First-principles data

1. Nb4InC2Se (P-6m2), nitrogen atom occupying a carbon lattice site (N_C), with 25% nitrogen: r2SCAN meta-GGA lattice constant a 3.285 Å, c 13.07 Å, mean dopant-site bond length (CN = 6) 2.175 Å, volume change per atom -0.152 %
2. Ta3Si5C8 (Pm), Al substituting for Si (site 4 of 5), 1 in 10: optB88-vdW DOS within ~0.4 eV of EF 0.364 states/eV per atom